At the PBEsol level, monoclinic NbAlO4 [C2/c] shows an Al-site bond length averaged over the 8 nearest neighbours of 2.182 Å.